{"formula": "h-BN", "sg": "P63/mmc", "case": "Sr on B's site, with the pure elements as reservoirs", "xc": "rev-vdW-DF2 with HSE06 band edges", "remark": "not converged with the cell's size; not checked against measurements", "E_form (EF at midgap) [eV]": 5.69, "favored charge state for the Fermi level at the gap center [e]": -1}
{"formula": "hexagonal La2O3", "sg": "P-3m1", "case": "Sb on La's site, with the pure elements as reservoirs", "xc": "rev-vdW-DF2 with HSE06 band edges", "remark": "not checked against measurements", "E_form (EF at midgap) [eV]": 5.59, "favored charge state for the Fermi level at the gap center [e]": 0.00}
{"formula": "α-GeSe", "sg": "Pnma", "case": "substitutional In on the Ge site (In_Ge), atoms exchanged with reservoirs of the pure elements", "xc": "HSE06 hybrid DFT", "remark": "not checked against measurements", "E_form (EF at midgap) [eV]": -0.24, "favored charge state for the Fermi level at the gap center [e]": -1, "formation energy E_f of the defect with charge +1 for a Fermi level at the top of the valence band [eV]": -0.34, "formation energy E_f of the defect with charge 0 for a Fermi level at the top of the valence band [eV]": -0.04, "formation energy E_f of the defect with charge -1 for a Fermi level at the top of the valence band [eV]": 0.44}
{"formula": "GaAl7N8", "sg": "Cm", "case": "Mo on Al's site, an ordered alloy, on the 4b site with 4 N neighbours at a mean 1.89 Å, with the pure elements as reservoirs", "xc": "r2SCAN with HSE06 band edges", "remark": "not checked against measurements", "E_form (EF at midgap) [eV]": 4.51, "favored charge state for the Fermi level at the gap center [e]": 1}
{"formula": "tetragonal BaTiO3", "sg": "P4mm", "case": "N on O's site, on the 2c site with 2 Ti neighbours at a mean 1.99 Å, with the pure elements as reservoirs", "xc": "r2SCAN with HSE06 band edges", "remark": "the perfect host is probably unstable at 0 K; not checked against measurements", "E_form (EF at midgap) [eV]": 5.00, "favored charge state for the Fermi level at the gap center [e]": -1}
{"formula": "GeAsSe", "sg": "Pnna", "case": "interstitial F, with the pure elements as reservoirs", "xc": "rev-vdW-DF2 with HSE06 band edges", "remark": "a lower state may be missing; not checked against measurements", "E_form (EF at midgap) [eV]": -1.83, "favored charge state for the Fermi level at the gap center [e]": -1}
{"formula": "zinc-blende GeSi", "case": "substitutional Cd on the Ge site (Cd_Ge), atoms exchanged with reservoirs of the pure elements", "xc": "HSE06 hybrid DFT", "remark": "not checked against measurements", "E_form (EF at midgap) [eV]": 2.47, "favored charge state for the Fermi level at the gap center [e]": -1, "formation energy E_f of the defect with charge 0 for a Fermi level at the top of the valence band [eV]": 2.48, "formation energy E_f of the defect with charge -1 for a Fermi level at the top of the valence band [eV]": 3.02, "formation energy E_f of the defect with charge -2 for a Fermi level at the top of the valence band [eV]": 3.73}
{"formula": "cubic Y2O3", "sg": "Ia-3", "case": "Ag on Y's site, on the 8a site with 6 O neighbours at a mean 2.28 Å, with the pure elements as reservoirs", "xc": "HSE06 hybrid DFT", "remark": "a hybrid suits this metal reservoir poorly; not checked against measurements", "E_form (EF at midgap) [eV]": 9.45, "favored charge state for the Fermi level at the gap center [e]": -2, "formation energy E_f of the defect with charge +2 for a Fermi level at the top of the valence band [eV]": 9.40, "formation energy E_f of the defect with charge +1 for a Fermi level at the top of the valence band [eV]": 9.99, "formation energy E_f of the defect with charge 0 for a Fermi level at the top of the valence band [eV]": 11.00, "formation energy E_f of the defect with charge -1 for a Fermi level at the top of the valence band [eV]": 12.72}
{"formula": "HfZrO4", "sg": "P-1", "case": "Ti interstitial (Ti_i), ordered alloy, elemental reference states for all atomic chemical potentials", "xc": "rev-vdW-DF2 with HSE06 band edges", "remark": "a lower state may be missing; not checked against measurements", "E_form (EF at midgap) [eV]": -0.10, "favored charge state for the Fermi level at the gap center [e]": 3}
{"formula": "monoclinic As2Te3", "case": "substitutional In on the As site (In_As), Wyckoff letter i, multiplicity 4, first shell of 6 Te, mean neighbour distance 2.87 Å, atoms exchanged with the pure elements", "xc": "HSE06 hybrid DFT", "remark": "not checked against measurements", "E_form (EF at midgap) [eV]": -0.82, "favored charge state for the Fermi level at the gap center [e]": 0.00, "formation energy E_f of the defect with charge 0 for a Fermi level at the top of the valence band [eV]": -0.82}
{"formula": "monoclinic Ga2O3", "case": "substitutional La on the Ga site (La_Ga), Wyckoff letter i, multiplicity 4, first shell of 6 O, mean neighbour distance 2.00 Å, atoms exchanged with the pure elements", "xc": "HSE06 hybrid DFT", "remark": "a hybrid suits this metal reservoir poorly; not checked against measurements", "E_form (EF at midgap) [eV]": -1.89, "favored charge state for the Fermi level at the gap center [e]": 0.00, "formation energy E_f of the defect with charge 0 for a Fermi level at the top of the valence band [eV]": -1.89}
{"formula": "Si2ON2", "sg": "Cmc21", "case": "substitutional Mg on the Si site (Mg_Si), atoms exchanged with reservoirs of the pure elements", "xc": "rev-vdW-DF2 with HSE06 band edges", "remark": "an unsure finite-size correction; not checked against measurements", "E_form (EF at midgap) [eV]": 2.15, "favored charge state for the Fermi level at the gap center [e]": -2}
{"formula": "MgO", "sg": "Fm-3m", "case": "interstitial H, with the pure elements as reservoirs", "xc": "rev-vdW-DF2 with HSE06 band edges", "remark": "not checked against measurements", "E_form (EF at midgap) [eV]": 1.95, "favored charge state for the Fermi level at the gap center [e]": 1}
{"formula": "anatase TiO2", "sg": "I41/amd", "case": "N interstitial (N_i), atoms exchanged with reservoirs of the pure elements", "xc": "rev-vdW-DF2 with HSE06 band edges", "remark": "a lower state may be missing; not checked against measurements", "E_form (EF at midgap) [eV]": 2.55, "favored charge state for the Fermi level at the gap center [e]": 3}
{"formula": "zinc-blende BP", "sg": "F-43m", "case": "substitutional Mo on the B site (Mo_B), atoms exchanged with reservoirs of the pure elements", "xc": "rev-vdW-DF2 with HSE06 band edges", "remark": "not converged with the cell's size; not checked against measurements", "E_form (EF at midgap) [eV]": 5.14, "favored charge state for the Fermi level at the gap center [e]": 0.00}
{"formula": "GeSi3", "sg": "P-4m2", "case": "substitutional Fe on the Ge site (Fe_Ge), ordered alloy, elemental reference states for all atomic chemical potentials", "xc": "HSE06 hybrid DFT", "remark": "a hybrid suits this metal reservoir poorly; not checked against measurements", "E_form (EF at midgap) [eV]": 2.39, "favored charge state for the Fermi level at the gap center [e]": 0.00, "formation energy E_f of the defect with charge 0 for a Fermi level at the top of the valence band [eV]": 2.39, "formation energy E_f of the defect with charge -1 for a Fermi level at the top of the valence band [eV]": 3.00}
{"formula": "zinc-blende GaP", "sg": "F-43m", "case": "substitutional As on the P site (As_P), atoms exchanged with reservoirs of the pure elements", "xc": "rev-vdW-DF2 with HSE06 band edges", "remark": "not checked against measurements", "E_form (EF at midgap) [eV]": 0.24, "favored charge state for the Fermi level at the gap center [e]": 0.00}
{"formula": "CuAu-ordered GaAlAs2", "sg": "P-4m2", "case": "interstitial Ar, an ordered alloy, with the pure elements as reservoirs", "xc": "r2SCAN with HSE06 band edges", "remark": "a lower state may be missing; not checked against measurements", "E_form (EF at midgap) [eV]": 4.69, "favored charge state for the Fermi level at the gap center [e]": 0.00}
{"formula": "zinc-blende InAs", "sg": "F-43m", "case": "P interstitial (P_i), atoms exchanged with reservoirs of the pure elements", "xc": "r2SCAN+rVV10 with HSE06 band edges", "remark": "a lower state may be missing; not checked against measurements", "E_form (EF at midgap) [eV]": 2.37, "favored charge state for the Fermi level at the gap center [e]": 1}
{"formula": "beta-Si3N4", "sg": "P63/m", "case": "Ta interstitial (Ta_i), atoms exchanged with reservoirs of the pure elements", "xc": "rev-vdW-DF2 with HSE06 band edges", "remark": "a lower state may be missing; not checked against measurements", "E_form (EF at midgap) [eV]": 6.03, "favored charge state for the Fermi level at the gap center [e]": 1}
{"formula": "3C-SiC", "case": "substitutional P on the C site (P_C), atoms exchanged with reservoirs of the pure elements", "xc": "HSE06 hybrid DFT", "remark": "not checked against measurements", "E_form (EF at midgap) [eV]": 1.18, "favored charge state for the Fermi level at the gap center [e]": 1, "formation energy E_f of the defect with charge +1 for a Fermi level at the top of the valence band [eV]": 0.07}
{"formula": "2H-MoS2", "sg": "P63/mmc", "case": "substitutional Al on the Mo site (Al_Mo), atoms exchanged with reservoirs of the pure elements", "xc": "HSE06 hybrid DFT", "remark": "a hybrid suits this metal reservoir poorly; not checked against measurements", "E_form (EF at midgap) [eV]": 2.88, "favored charge state for the Fermi level at the gap center [e]": -1, "formation energy E_f of the defect with charge 0 for a Fermi level at the top of the valence band [eV]": 3.27, "formation energy E_f of the defect with charge -1 for a Fermi level at the top of the valence band [eV]": 3.61}
{"formula": "zinc-blende AlAs", "sg": "F-43m", "case": "interstitial Mo, with the pure elements as reservoirs", "xc": "HSE06 hybrid DFT", "remark": "a lower state may be missing; a hybrid suits this metal reservoir poorly; not checked against measurements", "E_form (EF at midgap) [eV]": 2.81, "favored charge state for the Fermi level at the gap center [e]": 0.00, "formation energy E_f of the defect with charge +2 for a Fermi level at the top of the valence band [eV]": 1.34, "formation energy E_f of the defect with charge +1 for a Fermi level at the top of the valence band [eV]": 1.78, "formation energy E_f of the defect with charge 0 for a Fermi level at the top of the valence band [eV]": 2.81}
{"formula": "diamond cubic Si", "case": "Mo on a lattice site (Mo_Si), atoms exchanged with reservoirs of the pure elements", "xc": "r2SCAN with HSE06 band edges", "remark": "not checked against measurements", "E_form (EF at midgap) [eV]": 2.84, "favored charge state for the Fermi level at the gap center [e]": 0.00}